DFT results

Q: What does r2SCAN + spin-orbit coupling give for Ge4SiS6 (space group Cc)?
A: The intrinsic carrier concentration n_i at T = 900 K is 7.8e+15 cm^-3.

Task: estimate the r2SCAN + spin-orbit coupling result for TaRhSi (space group Pnma) (remark: The undoped crystal's own electrons and holes change the coefficient by 10 μV/K or more up to 10²¹ per cm³ at 300 K, up to 10²¹ at 600 K and up to 10²¹ at 900 K, and the second set's often at heavier doping and lower temperature too. Those values hang on the overlap, and on giving electrons and holes the same relaxation time. HSE06 gives these bands no gap).
Answer: intrinsic carrier concentration n_i at T = 300 K 5.3e+20 cm^-3, intrinsic carrier concentration n_i at T = 600 K 6.5e+20 cm^-3 and intrinsic carrier concentration n_i at T = 900 K 8.6e+20 cm^-3